DFT results

| Crystal | Case | Theory | Remark | Core-level Hf 4f7/2 binding-energy shift (relative to the substrate's own line) [eV] |
|---|---|---|---|---|
| amorphous HfO2 surface with F at an areal density of 6.7 atoms/nm² | surface Hf atom (bonded to 5 O and F, and to Cl of the adsorbate; 3.4 Å below the adsorbate-free surface's top heavy atom) beside intact adsorbed SiMe3Cl, 0.84 nm⁻² coverage | HSE06 ΔSCF on r2SCAN+rVV10 geometries | its lab check passed, but had no case like this; one small patch, and a learned potential made the glass; the surface is metastable, as it has a lower form; less sure for a transition metal in a compound | 0.71 |